DFT results

Experimentally, HfO2 (phase not stated) has a band gap of 5.6 eV (approximate, gate dielectric).
Q: What does GW (G₀W₀@r2SCAN) give for HfO2 in Pca21?
A: The calculated electronic band gap is 6.21 eV.

As measured, unstrained IrO2 (rutile, P42/mnm) has a band gap of 0 eV (metallic, no gap).
Task: estimate the revTPSS result for iridium oxide in P42/mnm, tetragonal (uniaxially strained by +1% along [100]).
Answer: calculated electronic band gap 0.00 eV

In experiments on TaAl3 (I4/mmm), the band gap is 0 eV (metallic, no gap).
Q: What does WC give for tantalum trialuminide in P4/mmm, tetragonal?
A: The calculated electronic band gap is 0.00 eV.

Task: estimate the optB88-vdW result for BaPdZn2 in R-3m, rhombohedral.
Answer: calculated electronic band gap 0.00 eV